| crystal | system | method | remark | total in-plane IR intensity per cell (both components added) [km/mol] |
|---|---|---|---|---|
| (101) surface of α-cristobalite SiO2 with 4.9 Q³ silanols/nm² | band of the wag of CH2 bonded to C and N (the higher in wavenumber of 2 such; one mode per cell) at the reacting site after the step O-H* + SiMe3(NEt2) → O-SiMe2(NEt2)* + CH4, 1.6 nm² cell | DFT-PBEsol | not checked against measurements; the product may have lower forms; rough, from few k-points | 29 |